[PET-OMat-S (machine-learned potential)] intermetallic ScRh4Ga3 (R-3m): c44 = 55.92 GPa, isotropic Poisson ratio (VRH) = 0.333, longitudinal sound velocity v_l (polycrystalline) = 5.156 km s⁻¹, transverse acoustic velocity v_T in polycrystalline form = 2.578 km s⁻¹, Debye temperature from elastic constants = 352.6 K
[PET-OMat-S (machine-learned potential)] cobalt antimonide (Co2Sb3) (R-3c): c44 = 61.91 GPa, isotropic Poisson ratio (VRH) = 0.306, longitudinal sound velocity v_l (polycrystalline) = 4.320 km s⁻¹, transverse acoustic velocity v_T in polycrystalline form = 2.283 km s⁻¹, Debye temperature from elastic constants = 282.4 K
[GGA-PBEsol] intermetallic Mg2NiAg (Fm-3m): c44 = 60.52 GPa, isotropic Poisson ratio (VRH) = 0.331
[r²SCAN] CdGa2GeN4 (I-42m): c44 = 131.2 GPa, isotropic Poisson ratio (VRH) = 0.283, longitudinal sound velocity v_l (polycrystalline) = 6.837 km s⁻¹, transverse acoustic velocity v_T in polycrystalline form = 3.760 km s⁻¹, Debye temperature from elastic constants = 541.0 K
[SevenNet-l3i5+D3(BJ) (machine-learned potential)] cesium molybdenum telluride (CsMo3Te3) (P63/m): c44 = 12.52 GPa, isotropic Poisson ratio (VRH) = 0.293, longitudinal sound velocity v_l (polycrystalline) = 2.570 km s⁻¹, transverse acoustic velocity v_T in polycrystalline form = 1.391 km s⁻¹, Debye temperature from elastic constants = 151.1 K
[GGA-PBEsol] sodium rhodium sulfide (NaRhS2) (P-3m1): c44 = 28.19 GPa, isotropic Poisson ratio (VRH) = 0.283, longitudinal sound velocity v_l (polycrystalline) = 5.232 km s⁻¹, transverse acoustic velocity v_T in polycrystalline form = 2.877 km s⁻¹, Debye temperature from elastic constants = 367.4 K
[SevenNet-l3i5 (machine-learned potential)] intermetallic RhCo3Ni2 (P3m1): c44 = 60.18 GPa, isotropic Poisson ratio (VRH) = 0.345, longitudinal sound velocity v_l (polycrystalline) = 5.794 km s⁻¹, transverse acoustic velocity v_T in polycrystalline form = 2.820 km s⁻¹, Debye temperature from elastic constants = 416.1 K
[PET-OMat-S (machine-learned potential)] intermetallic BaSr2Ag6 (P6/mmm): c44 = 16.39 GPa, isotropic Poisson ratio (VRH) = 0.307, longitudinal sound velocity v_l (polycrystalline) = 2.860 km s⁻¹, transverse acoustic velocity v_T in polycrystalline form = 1.508 km s⁻¹, Debye temperature from elastic constants = 164.2 K
[PET-OMAD-S (machine-learned potential)] AsSb2Sn3 (I4/mmm): c44 = 15.91 GPa, isotropic Poisson ratio (VRH) = 0.306, longitudinal sound velocity v_l (polycrystalline) = 3.627 km s⁻¹, transverse acoustic velocity v_T in polycrystalline form = 1.919 km s⁻¹, Debye temperature from elastic constants = 214.0 K
[bond-order (force field)] Cd6Se5Te (P31m): c44 = 12.70 GPa, isotropic Poisson ratio (VRH) = 0.344, longitudinal sound velocity v_l (polycrystalline) = 3.301 km s⁻¹, transverse acoustic velocity v_T in polycrystalline form = 1.611 km s⁻¹, Debye temperature from elastic constants = 176.4 K
[EAM (force field)] intermetallic Ag5Cu4 (I4/mmm): c44 = 55.70 GPa, isotropic Poisson ratio (VRH) = 0.383, longitudinal sound velocity v_l (polycrystalline) = 3.969 km s⁻¹, transverse acoustic velocity v_T in polycrystalline form = 1.728 km s⁻¹, Debye temperature from elastic constants = 235.2 K
[MACE-MPA-0 (machine-learned potential)] intermetallic CaRuNiGa2 (I-4m2): c44 = 30.26 GPa, isotropic Poisson ratio (VRH) = 0.328, longitudinal sound velocity v_l (polycrystalline) = 4.161 km s⁻¹, transverse acoustic velocity v_T in polycrystalline form = 2.106 km s⁻¹, Debye temperature from elastic constants = 267.2 K